DFT results

Formula, Case, Method, Result
antipolar Pbca phase of Hf0.25Zr0.75O2 with Ca substituted on 3.12% of the cation sites and 1.56% of the O sites vacant for charge compensation, "fully relaxed, single Zr24Hf7CaO63 SQS", r2SCAN+rVV10, mean Bader charge of Ca 1.58 e; mean Bader charge of Zr 2.69 e; mean Bader charge of Hf 2.73 e; mean Bader charge of O -1.35 e
antipolar orthorhombic (Pbca) HfO2 with Ca on 6.25% of the cation sites and compensating vacancies on 3.12% of the O sites, "clamped to the polar phase's (111) plane at +2% biaxial strain, in its own lowest orientation, one quasi-random Hf30Ca2O62 cell", r2SCAN+rVV10, mean Bader charge of Ca 1.59 e; mean Bader charge of Hf 2.73 e; mean Bader charge of O -1.37 e